First-principles data

formula & space group & system & theory & remark & defect formation energy [eV] \\
\hline
TiSi4C5 & Cm & neutral C vacancy (site 4 of 5), 30-atom cell, from the pure elements & r²SCAN & - & 3.14 \\
Ir₉NiTi₂ & P4/mmm, #123 & neutral Ir vacancy (site 3 of 4), 48-atom simulation cell, with respect to the elemental phases & HSE & doubtful: it includes the strain energy of another functional's geometry & 3.18 \\
AlAs₇Ga₅In & R3m, #160 & neutral As vacancy (site 4 of 7), 42-atom simulation cell, with respect to the elemental phases & AM05 & doubtful: it includes the strain energy of another functional's geometry & 3.02 \\
GeLa₃Se₂ & Immm, #71 & neutral interstitial La, 30-atom simulation cell, with respect to the elemental phases & GGA-PBEsol & - & 3.52 \\
ScPd2Ni & P4/mmm & neutral Pd-on-Ni antisite, 32-atom cell, from the pure elements & GGA-PBEsol & - & -0.63 \\
sodium peroxide & P6₃/mmc, #194 & neutral He interstitial, O-rich case, periodic cell with 32 atoms & MS-B86bl & doubtful: it includes the strain energy of another functional's geometry & 0.98 \\
Co4ZnSi3 & R3 & neutral Zn-on-Co antisite (next to 6 Co, 5 Si and 2 Zn), 32-atom cell, from the pure elements & DFT-LDA & doubtful: it includes the strain energy of another functional's geometry & 0.90 \\
AsMnRb & P4/nmm, #129 & neutral Rb vacancy, 24-atom simulation cell, with respect to the elemental phases & r²SCAN & doubtful: it includes the strain energy of another functional's geometry & 1.23 \\
Pd₂Sc₃ & R3̄, #148 & neutral Sc vacancy (5-fold site), Sc-rich case, periodic cell with 30 atoms & PET-OMAD-S (machine-learned potential) & - & 2.29 \\
Cd₈S₆SeTe & R3m, #160 & neutral Cd vacancy (site 7 of 8), 48-atom simulation cell, with respect to the elemental phases & PET-MAD-S 1.6 (machine-learned potential) & - & 3.94 \\
Mg2SeTe & R3m & neutral Se interstitial, 52-atom cell, from the pure elements & GGA-PBEsol & - & 0.77 \\
Ga₄Pt₆Sr & P6̄m2, #187 & neutral Ga vacancy (9-fold site), 33-atom simulation cell, with respect to the elemental phases & r²SCAN & doubtful & 1.80 \\
Co₄NaO₈Y & F4̄3m, #216 & neutral Y on the Co site, 28-atom simulation cell, with respect to the elemental phases & DFT-LDA & doubtful: it includes the strain energy of another functional's geometry & -5.85 \\
GeNiPd & P4/nmm, #129 & neutral He interstitial, 24-atom simulation cell, with respect to the elemental phases & GGA-PBEsol & - & 3.33 \\
VMo2CrO6 & R3 & neutral Mo interstitial, 40-atom cell, from the pure elements & DFT-LDA & doubtful: it includes the strain energy of another functional's geometry & 2.03 \\
Ca₂MgP₃Pt₇ & I4̄m2, #119 & neutral interstitial Mg, 26-atom simulation cell, with respect to the elemental phases & r²SCAN+rVV10 & - & -0.05 \\
CaFe₂PSi & I4mm, #107 & neutral Si on the Fe site, 25-atom simulation cell, with respect to the elemental phases & HSE & doubtful: it includes the strain energy of another functional's geometry & 0.21 \\
Pb₇SeTe₆ & P1̄, #2 & neutral Pb vacancy (site 1 of 4), 28-atom simulation cell, with respect to the elemental phases & WC & doubtful & 2.04 \\
CaIn₉La₂ & P4/mmm, #123 & neutral In vacancy (site 1 of 4), 24-atom simulation cell, with respect to the elemental phases & HSE & doubtful: it includes the strain energy of another functional's geometry & 0.91 \\
Al₃Ga₂N₆Sc & P3m1, #156 & neutral N vacancy (site 2 of 6), 36-atom simulation cell, with respect to the elemental phases & r²SCAN & - & 4.52 \\
MoS₆Te₂W₃ & P3m1, #156 & neutral S vacancy (site 4 of 6), 36-atom simulation cell, with respect to the elemental phases & r²SCAN+rVV10 & - & 3.84 \\
AsSc₄Te₄ & C2/m, #12 & neutral Sc vacancy (next to 2 As and 4 Te), 27-atom simulation cell, with respect to the elemental phases & HSE & doubtful: it includes the strain energy of another functional's geometry & 2.50 \\
As₆Ga₅In₂Sb & R3m, #160 & neutral O interstitial, 42-atom simulation cell, with respect to the elemental phases & SevenNet-l3i5 (machine-learned potential) & doubtful & -0.84 \\
AsGaIn₅P₅ & Pmm2, #25 & neutral interstitial P, 24-atom simulation cell, with respect to the elemental phases & WC & doubtful: it includes the strain energy of another functional's geometry & 2.61 \\
Hf4TaNb3N8 & Pm & neutral Hf vacancy (site 2 of 4), 32-atom cell, from the pure elements & GGA-PBEsol & - & 3.77 \\
BiSn₄Te₅ & R3̄m, #166 & neutral Te vacancy (site 1 of 3), 30-atom simulation cell, with respect to the elemental phases & r²SCAN & - & 1.12 \\
Cr₂GaKO₈ & C2/m, #12 & neutral Cr vacancy, 36-atom simulation cell, with respect to the elemental phases & HSE & doubtful: it includes the strain energy of another functional's geometry & 9.37 \\
RuPt4NiGe4 & Amm2 & neutral C interstitial, 30-atom cell, from the pure elements & GGA-PBEsol & - & 1.62 \\
tantalum phosphide & I4₁md, #109 & neutral N interstitial, P-rich case, periodic cell with 36 atoms & HSE & doubtful: it includes the strain energy of another functional's geometry & 1.92 \\
YPt2Cu & P4/mmm & neutral Y-on-Pt antisite, 32-atom cell, from the pure elements & GGA-PBEsol & - & 2.37 \\
BiMg₁₅ & P6̄m2, #187 & neutral N interstitial, Bi-rich case, periodic cell with 32 atoms & r²SCAN & - & -1.94 \\
HfTaTi2Se8 & Cm & neutral Se interstitial, 36-atom cell, from the pure elements & HSE06+D3(BJ) & doubtful: it includes the strain energy of another functional's geometry & 1.70 \\